First-principles data

Within DFT (r2SCAN), Ba2VO4 (I4/mmm) (+3% isotropic strain within the (100) plane) is found to have a length of lattice vector c of 13.44 Å, a calculated density of 5.840 g cm⁻³, a mean nearest-neighbour distance of 2.163 Å, a shortest V–neighbor distance in the first coordination shell of 1.886 Å, a longest V–neighbour distance in the first coordination sphere of 2.077 Å and an out-of-plane strain normal to (100) of -1.634 %.